DFT results

We ran PET-OMAD-S (machine-learned potential) on beta-tin Si [I41/amd] (+2% biaxial strain in the (001) plane, other dimensions held) (remark: without LO-TO splitting) and found that its highest zone-center phonon frequency is 301 cm-1. When unstrained Si (diamond, Fd-3m) is measured, the highest zone-centre phonon is 521 cm⁻¹ (Raman scattering).
We ran r2SCAN on GaAlNP [Pmm2] (remark: doubtful) and found that its density of states within about 0.2 eV of the Fermi level is 0.016 states/eV per atom.
When MoCu [R3̄m] is calculated with PBEsol, the density of states within about 0.2 eV of the Fermi level is 0.722 states/eV per atom and the mean Fermi velocity is 5.837 10⁵ m/s.
When Cs₄CaPb₃Br₁₂ [Im3̄m] is calculated with r2SCAN, the mean electron effective mass is 0.30 m_e.